Calculated properties

- missing O atom near the interface of amorphous HfO<sub>2</sub> with amorphous InGaZnO<sub>4</sub>, 0.8 Å into the amorphous InGaZnO4 from interface 1, total charge +1, reaction: H in the O vacancy → the vacancy + H on a nearby anion: r2SCAN + harmonic transition-state theory (remark: one path at one site in one model; may include a change elsewhere in the stack; only H's modes are counted; no tunnelling; not checked against measurements) k<sub>f</sub>,H/k<sub>f</sub>,D at 125 °C 1.9, k<sub>f</sub>,H/k<sub>f</sub>,D at 400 °C 1.6, H/D KIE for the reverse step at 125 °C 4.8, H/D KIE for the reverse step at 400 °C 2.5
- oxygen vacancy near the SiO<sub>2</sub>/Si(001) interface, 0.0 Å into the Si from interface 1, total charge 0, reaction: Si-Si + H2 → Si-H + H-Si: r2SCAN + harmonic transition-state theory (remark: one path at one site in one model; the reactants have a lower arrangement; only H's modes are counted; no tunnelling; not checked against measurements) k<sub>f</sub>,H/k<sub>f</sub>,D at 125 °C 2.7, k<sub>f</sub>,H/k<sub>f</sub>,D at 400 °C 2.1